Computed values

With DFT-r2SCAN, we obtain for neutral V_{La} in LaSbTe (P4/nmm) (24-atom host supercell) a mean outward displacement of first-shell atoms from the defect site of 0.006 Å and a largest atomic shift in the host crystal of 0.097 Å.

Calculations on a vanadium dopant on a Mo site (site 1 of 2) in AgBiMo2O8 (I-4) (1 out of 4) with PW91 yield a calculated largest E_g near the Fermi energy of 2.118 eV and a calculated energy separation between the highest filled and lowest empty states of 0.000 eV.

Calculations on neutral Co_{Al} (next to 6 Co and 2 Ni) in Co2NiAl3 (P-3m1) (36-atom host supercell) with DFT-PBE yield a D(E) averaged from about 0.4 eV below to about 0.4 eV above E_F of 0.605 states/eV per atom, a spin polarisation of the electronic states near the Fermi level of -6.99 % and a maximum local spin moment of 1.607 μB.

With PET-MAD-S 1.6+D3(BJ) (machine-learned potential), we obtain for Zn2STe (R3m) a volume per atom of 23.5 A^3/atom.

With PBE+D3(BJ), we obtain for neutral V_{Nb} (next to 6 P) in NbPBr (P-6m2) ((0001)-oriented, in-plane biaxial strain of -0.75%, supercell size 24 atoms) a D(E) averaged from about 0.4 eV below to about 0.4 eV above E_F of 0.539 states/eV per atom.

Calculations on Al4As3P (Pm-3m) with DFT-PBE yield a ΔH_f of -0.23 eV/atom.

Calculations on Ta2NbGe3Si3 (C2) with MACE-MPA-0 (machine-learned potential) yield a ΔH_f of -0.37 eV/atom.

Calculations on a (110)-oriented rock-salt scandium nitride surface (thickness t = 6.3 Å) with AM05 yield a CBM depth below vacuum of 2.19 eV.

Calculations on Ge_{Si} in NaAlSi (P4/nmm) (1 out of 8) with DFT-r2SCAN yield a D(E) averaged from about 0.4 eV below to about 0.4 eV above E_F of 0.107 states/eV per atom.

With HSE06@PBE, we obtain for Ga4Se3S (Cm) a calculated energy gap of 1.90 eV.

With SevenNet-0 (machine-learned potential), we obtain for BaSrHf2O6 (Cmmm) a volume per atom of 14.5 A^3/atom.

Calculations on a (100)-oriented CaMnCoP2 surface (I-4m2) (thickness t = 3.8 Å) with DFT-PBEsol (remark: doubtful) yield an electron work function of 4.11 eV.

With DFT-PBE, we obtain for a (111)-oriented Al3Zn surface (Pm-3m) (thickness t = 11.6 Å) a calculated energy gap of 0.00 eV.

With SCAN, we obtain for neutral V_{Y} in yttrium hexaboride (Pm-3m) (28-atom host supercell) a D(E) averaged from about 0.4 eV below to about 0.4 eV above E_F of 0.057 states/eV per atom.

With PET-OMAD-S (machine-learned potential), we obtain for PtAl4 (I4/m) a volume per atom of 15.1 A^3/atom.

Calculations on neutral V_{Fe} in BaFe2Al9 (P6/mmm) (24-atom cell, μ_i = μ_i(pure element)) with DFT (LDA) (remark: doubtful: it includes the strain energy of another functional's geometry) yield a ΔE_f of 1.82 eV.

With optB88-vdW, we obtain for neutral V_{N} (next to 3 Ti and 3 Zr) in ZrTi2N3 (P-3m1) (24-atom host supercell) a D(E) averaged from about 0.4 eV below to about 0.4 eV above E_F of 0.418 states/eV per atom.

With HSE06@PBE, we obtain for SnGeN2 (Ima2) a calculated energy gap of 1.09 eV.

Calculations on Hg substituting for In in PdIn (P4/mmm) (under +1% of biaxial strain in the (001) plane, 12.5% Hg) with DFT-PBE yield a D(E) averaged from about 0.4 eV below to about 0.4 eV above E_F of 0.392 states/eV per atom.

With DFT-PBEsol, we obtain for a (010)-oriented Ga2AlPAs2 surface (Imm2) (thickness t = 11.9 Å) a CBM depth below vacuum of 4.29 eV.

With vdW-DF-C09, we obtain for a sheet of Hf2ZrTiS8 (P2/m) (1 layer) (remark: doubtful: it includes the strain energy of another functional's geometry) a ΔH_f of -1.67 eV/atom.

Calculations on a (0001) film of silver (thickness ~12 Å, In replacing the outermost Ag atoms) with DFT-PBE yield a D(E) averaged from about 0.2 eV below to about 0.2 eV above E_F of 0.335 states/eV per atom.

With DFT-PBE, we obtain for a (111)-oriented antifluorite lithium sulfide surface (thickness t = 9.9 Å) a CBM depth below vacuum of 1.11 eV.

With DFT-PBEsol, we obtain for the (111) surface of L12 TiZn3 (Pm-3m) (8.9 Å film) a surface energy σ of 1.61 J m⁻².